H interstitial in an amorphous In-Sn mixed oxide (In:Sn = 5:1 by moles of metal) (number of atoms: 155, sample index: 5) was studied in HSE06 (remark: a learned potential made the glass; the activation energy is too high, to judge by measurements on In-Ga-Zn oxides), where its E_m (long-range, from the deepest site), q = +1 equals 1.41 eV.
Within HISS, interstitial H in amorphous Sn-Zn oxide (Sn:Zn = 1:2) (154-atom sample no. 2) (remark: a learned potential made the glass; the activation energy is too high, to judge by measurements on In-Ga-Zn oxides) is found to have an E_m (long-range, from the deepest site), q = +1 of 1.79 eV.